Calculated properties

An In atom (bonded to 5 O; 3.53 Å from the defect) at interstitial H (charge -1; as a hydroxyl; nearest metals In at 2.6 Å, Ga at 2.6 Å, Ga at 3.1 Å, In at 3.3 Å and Ga at 3.4 Å) in amorphous InGaZnO4 of low density (5.53 g/cm³) was studied in LAK on r2SCAN geometries (remark: such values missed their lab check, which had only other elements; a learned potential made the glass; metals trap two of the electrons, and in HSE06 such forms are almost never as stable as charge +1), where its quadrupole coupling constant C_Q of ¹¹⁵In equals 230 MHz.